Simulation summary

Formula & Case & Method & Bader charge on a single As atom at 3.9 Å from the defect centre [e] & Average Bader charge of 2 Ga atoms 4.2 Å from the defect center [e] & Bader charge on a single As atom at 4.3 Å from the defect centre [e] & Average Bader charge of 2 As atoms 4.5 Å from the defect center [e] \\
\hline
cubic GaAs & nearest-neighbor Ga(As)–H(i) pair, q = -1 & r2SCAN & -0.66 & 0.67 & -0.67 & -0.67 \\